First-principles data

Formula, System, Functional, Remark, "Log10 of the rate of crossing the barrier in s⁻¹ (from the gas at 1 Torr, per free site, 400 °C)", "Log10 of the rate of crossing the barrier in s⁻¹ (from the gas at 1 Torr, per free site, 600 °C)", "Log10 of the rate of crossing the barrier in s⁻¹ (from the gas at 1 Torr, per free site, 800 °C)", "Log10 of the rate of crossing the barrier in s⁻¹ (from the gas at 1 Torr, per free site, 1000 °C)"
chlorine-covered silicon (110) surface, "reaction SiH2(g) + Cl* → SiH2Cl* (insertion in a surface bond) at a surface Si atom, 1.25 nm² supercell", transition-state theory on HSE06-D3(BJ)//r²SCAN+rVV10, not checked against measurements; a structure isn't fully relaxed; includes the strain of a crowded layer, 2.1, 2.1, 2.1, 2.2